DFT results

Formula & Symmetry & Theory & E$_{form}$ [eV per atom] \\
\hline
Ag$_4$AuSbTe$_4$ & Cc & r²SCAN+rVV10 & -0.04 \\
Rb4KMnS4 & C2/c & DFT (PBE) & -0.99 \\
LaLuZn$_4$ & F$\bar{4}$3m & r2SCAN meta-GGA & -0.33 \\
O$_5$Pb$_2$TiZn & I4mm & vdW-DF-cx & -1.84 \\
Cs2PtCl4 & P4/mmm & r²SCAN+rVV10 & -1.65 \\
ClHO$_3$Si$_2$ & R3 & r²SCAN+rVV10 & -2.19 \\
CuGaS2 & P-42c & r2SCAN meta-GGA & -0.71 \\
CMn2O6S & R3, rhombohedral & r²SCAN+U & -1.72 \\
AgKSe & I4/mmm & DFT (PBE) & -0.68 \\
LiCu3O2 & Ibam & r2SCAN meta-GGA & -0.91 \\
magnesium fluoroborate (Mg(BF$_4$)$_2$) & P2$_1$ & r2SCAN meta-GGA & -3.29 \\
PbHf(BO3)2 & R-3 & r2SCAN meta-GGA & -2.73 \\
MnNaO$_6$Pd$_2$ & C2 & r²SCAN+U & -1.16 \\
B$_4$BaCo$_2$Ru$_2$ & P$\bar{4}$ & DFT (PBE) & -0.24 \\
LaAg2BS4 & I-42m & r2SCAN meta-GGA & -0.99 \\
F$_6$LuRbYb & P3m1 & r2SCAN meta-GGA & -3.90 \\